First-principles data

Within HSE06 hybrid DFT, a (11-20) film of FrZnBi (about 9 Å thick) (remark: doubtful: this k-mesh is coarse for a metal) is found to have an electron affinity (EA) of 2.51 eV.

A (001) slab of IrBiO₄ in P2₁/c, #14 (3.7 Å film) was studied in vdW-DF-cx, where its electron affinity (EA) equals 4.64 eV.

A (110) slab of RaF₂ in Fm-3m, #225 (4.5 Å film) was studied in r2SCAN meta-GGA, where its electron affinity (EA) equals 0.71 eV.

Within vdW-DF2, a (100) slab of Ca₄PbTe₅ in I4/mmm, #139 (9.0 Å film) is found to have an electron affinity (EA) of 3.71 eV.

A (001) slab of LiLuF₄ in I4₁/a, #88 (10.5 Å film) was studied in HISS+SOC, where its electron affinity (EA) equals 1.37 eV.

Within DFT-LDA, a (100) slab of ordered Cd₀.₂Hg₀.₈Se₀.₆Te₀.₄ in Imm2, #44 (8.9 Å film) is found to have an electron affinity (EA) of 4.69 eV.

Within mBEEF, the (010) surface of Na2AgCl3 in Immm (11.1 Å film) is found to have an electron affinity (EA) of 2.55 eV.

Within HSE06 hybrid DFT, a (11-20) slab of Ga₄NP₃ in P3m1, #156 (5.5 Å film) is found to have an electron affinity (EA) of 4.02 eV.

Within DFT-LDA, a two-dimensional structure of MgPSe₃ is found to have an electron affinity (EA) of 4.02 eV.

A (001) slab of CsBH₄ in F-43m, #216 (7.2 Å film) was studied in r2SCAN meta-GGA, where its electron affinity (EA) equals 0.53 eV.

The (001) surface of Mg2GeSi2O8 in C2/m (15.2 Å film) was studied in optB88-vdW, where its electron affinity (EA) equals 4.31 eV.

Within rev-vdW-DF2, a sheet of PtSSe in P-3m1 (4 layers) is found to have an electron affinity (EA) of 4.47 eV.